[PBE0-D3(BJ)//ωB97X-D3(BJ)] the gas-phase ion-pair formation e⁻ + PHBr2 → PBr2⁺ + H⁻ + e⁻ (remark: not checked against measurements): thermochemical threshold energy at 0 K = 10.81 eV
[B2GP-PLYP-D3(BJ)//ωB97X-D3(BJ)] gas-phase dissociative ionization e⁻ + SiHMeCl2 → SiHMeCl + Cl⁺ + 2 e⁻ (remark: not checked against measurements): thermochemical threshold energy at 0 K = 17.66 eV
[ωB97M-V//ωB97X-D3(BJ)] electron-impact fragmentation of SiF(NCO) gas into the cation Si(NCO)⁺ and the atomic anion F⁻ (remark: not checked against measurements): thermochemical threshold energy at 0 K = 9.78 eV
[B2GP-PLYP-D3(BJ)//ωB97X-D3(BJ)] dissociative electron attachment to gas-phase SbHCl yielding SbH⁻ + Cl (remark: not checked against measurements): thermochemical threshold energy at 0 K = 1.92 eV
[r2SCAN-D4//ωB97X-D3(BJ)] gas-phase dissociative ionization e⁻ + Ta(NtBu)F → TaF + NtBu⁺ (rearranged) + 2 e⁻ (remark: not checked against measurements): thermochemical threshold energy at 0 K = 11.99 eV
[PBE0-D3(BJ)//ωB97X-D3(BJ)] gas-phase dissociative electron attachment e⁻ + AuMe(PF3) → Au(PF3) + CH3⁻ (remark: not checked against measurements): thermochemical threshold energy at 0 K = 3.34 eV
[r2SCAN-D4//ωB97X-D3(BJ)] CF₃OCCF₂⁺ + F + 2e⁻ channel in electron ionization of gas-phase CF₃OCF=CF₂, parent molecule: perfluoro(methyl vinyl ether): thermochemical threshold energy at 0 K = 14.00 eV
[CCSD(T)//ωB97X-D3(BJ)] gas-phase electron-impact dissociative ionization e + MoCl(NH₂) → MoCl⁺ + NH₂ + 2e (remark: not checked against measurements): thermochemical threshold energy at 0 K = 11.59 eV
[r2SCAN-D4//ωB97X-D3(BJ)] gas-phase dissociative electron attachment e⁻ + BHMe2 → BHMe + CH3⁻ (remark: not checked against measurements): thermochemical threshold energy at 0 K = 4.27 eV
[ωB97M-V//ωB97X-D3(BJ)] dissociative attachment process e + InFBr → F⁻ + InBr in the gas phase (remark: not checked against measurements): thermochemical threshold energy at 0 K = -0.56 eV
[PBE0-D3(BJ)//ωB97X-D3(BJ)] the gas-phase dissociative ionization e⁻ + RhCp(CO)(PMe3) → Rh(CO)(PMe3) + Cp⁺ + 2 e⁻ (remark: not checked against measurements): thermochemical threshold energy at 0 K = 11.93 eV
[r2SCAN-D4//ωB97X-D3(BJ)] the gas-phase ion-pair formation e⁻ + Al(OiPr)3 → Al(OiPr)2⁻ + OiPr⁺ (rearranged) + e⁻ (remark: not checked against measurements): thermochemical threshold energy at 0 K = 9.00 eV
[ωB97M-V//ωB97X-D3(BJ)] dissociative electron attachment to gas-phase MoOF₄ yielding MoF₄⁻ + O (remark: not checked against measurements; unsure, as CCSD(T) disagrees): thermochemical threshold energy at 0 K = 3.12 eV
[CCSD(T)//ωB97X-D3(BJ)] the gas-phase dissociative electron attachment e⁻ + InCl2(NH2) → InCl2⁻ + NH2 (remark: not checked against measurements): thermochemical threshold energy at 0 K = -0.38 eV
[ωB97M-V//ωB97X-D3(BJ)] gas-phase dissociative electron attachment e⁻ + GaH2(NEt2) → GaH2⁻ + NEt2 (remark: not checked against measurements): thermochemical threshold energy at 0 K = 2.17 eV
[CCSD(T)//ωB97X-D3(BJ)] gas-phase dissociative ionization e⁻ + GeH3(NMe2) → GeH2(NMe2) + H⁺ + 2 e⁻ (remark: not checked against measurements): thermochemical threshold energy at 0 K = 17.00 eV
[PBE0-D3(BJ)//ωB97X-D3(BJ)] CO⁺ + MoH + 2e⁻ fragmentation channel of gas-phase MoH(CO) under electron impact (remark: not checked against measurements): thermochemical threshold energy at 0 K = 14.96 eV
[CCSD(T)//ωB97X-D3(BJ)] the gas-phase dissociative electron attachment e⁻ + TiCpMe → TiMe + Cp⁻ (remark: not checked against measurements): thermochemical threshold energy at 0 K = 2.84 eV
[PBE0-D3(BJ)//ωB97X-D3(BJ)] dissociative electron ionisation of an isolated GaH₂I molecule giving neutral GaH₂, I⁺ and 2 outgoing electrons (remark: not checked against measurements): thermochemical threshold energy at 0 K = 13.65 eV
[r2SCAN-D4//ωB97X-D3(BJ)] the gas-phase dissociative ionization e⁻ + SnH(OH)3 → SnH(OH)2 + OH⁺ + 2 e⁻ (remark: not checked against measurements): thermochemical threshold energy at 0 K = 16.71 eV
[r2SCAN-D4//ωB97X-D3(BJ)] the gas-phase dissociative ionization e⁻ + CH2FO → CH2F + O⁺ + 2 e⁻, parent molecule: fluoromethoxy radical (remark: not checked against measurements): thermochemical threshold energy at 0 K = 18.16 eV
[ωB97M-V//ωB97X-D3(BJ)] the gas-phase dissociative electron attachment e⁻ + AsH2(OiPr) → AsH2 + OiPr⁻ (remark: not checked against measurements): thermochemical threshold energy at 0 K = 1.10 eV
[ωB97M-V//ωB97X-D3(BJ)] gas-phase ion-pair formation e⁻ + AlH(NEtMe) → AlH⁻ + NEtMe⁺ (rearranged) + e⁻ (remark: not checked against measurements): thermochemical threshold energy at 0 K = 7.40 eV
[B2GP-PLYP-D3(BJ)//ωB97X-D3(BJ)] gas-phase dissociative ionization e⁻ + MnMe(CO) → Mn(CO) + CH3⁺ + 2 e⁻ (remark: not checked against measurements; spin-contaminated; a structure keeps a stray imaginary mode; a ligand is only loosely held, with no true bond): thermochemical threshold energy at 0 K = 11.47 eV